DFT results

formula  symmetry  system  theory  remark  result
polar Pca2₁ phase of HfO2 with 3.12 cat.% Co and compensating vacancies on 1.56% of O sites  -  stress-free, one quasi-random Hf31CoO63 cell, uniform polarization reversal with the polar and spacer layers swapping roles  DFT (LDA)  the same calculation in r2SCAN+rVV10 missed its lab check; another path to the same state is lower; real films switch at far lower fields  Ec (intrinsic, max. path slope, forward) 22.8 MV/cm; Ec,int from the path's maximum slope, backward direction 20.0 MV/cm
CNb2Sn MAX phase  P63/mmc, #194  (10-11) top surface, current in that plane and perpendicular to [-12-10], single crystal with fully diffuse surfaces  r²SCAN + a Boltzmann size-effect model  not checked against measurements; its bulk resistivity comes from a calculation that missed its lab check  electrical resistivity at T = 295 K for a square cross-section interconnect line with 5 nm width 68.7 uOhm cm; electrical resistivity at T = 295 K for a square cross-section interconnect line with 10 nm width 48.7 uOhm cm; electrical resistivity at T = 295 K for a square cross-section interconnect line with 20 nm width 38.8 uOhm cm
the reactant complex of the gas-phase protolysis Rh(CH2CHCHCH2)Cp + HCOOH → Rh(CH2CHCHCH2)(HCOO) + CpH  -  singlet  ωB97M-V//ωB97X-D3(BJ)  not checked against measurements  298 K enthalpy referenced to the isolated reactants -34.8 kJ mol⁻¹
perovskite BaTiO3 with 2 substitutional Ga_Ti and 1 V_O in 8 formula units  -  lowest arrangement found, stress-free, space group P4mm  r²SCAN+rVV10  not checked against measurements  avg. bond distance for Ba 2.823 angstrom; minimum bond length around Ba 2.759 angstrom; effective number of nearest neighbors around Ba 11.4; largest deviation of Ba from its ideal lattice site 0.08 angstrom; avg. bond distance for Ti 1.960 angstrom; minimum bond length around Ti 1.828 angstrom
e + CBrI2 → Br + CI2+ + 2e (dissociative ionization, gas phase)  -  -  PBE0-D3(BJ)//ωB97X-D3(BJ)  not checked against measurements  thermodynamic energy threshold E_thr at 0 K 10.67 eV
a regular Al-O bond near the interface of amorphous Al2O3 on amorphous InGaZn4O7  -  0.9 Å into the amorphous Al2O3 from interface 1, total charge 0, reaction: Al-O + H2 → Al-H + H-O  DFT (r2SCAN)  one path at one site in one model; not checked against measurements  reverse activation energy 0.39 eV
wurtzite AlN with Yb on 25% of the cation sites  -  stress-free, one quasi-random Al36Yb12N48 cell, uniform polarization reversal through the layered hexagonal structure  DFT (r2SCAN)  the same calculation in r2SCAN+rVV10 missed its lab check; real films switch at far lower fields  Ec (intrinsic, max. path slope, forward) 25.6 MV/cm; Ec,int from the path's maximum slope, backward direction 23.7 MV/cm
rutile GeO2  P42/mnm  Y on Ge's site, in its lowest form at each charge  HSEsol  the supercell may bias an open shell's anisotropy; not checked against measurements  min eig(Pij), elastic dipole tensor, q = +1, EF − E_VBM = 0 (positive for expansion) 24.6 eV; intermediate principal component of the defect elastic dipole in charge state +1, Fermi energy at the valence-band maximum, positive for a defect that expands the host 26.0 eV; largest eigenvalue of the defect force-dipole tensor at charge +1, with the Fermi level at the valence band edge (positive when the defect expands the lattice) 37.1 eV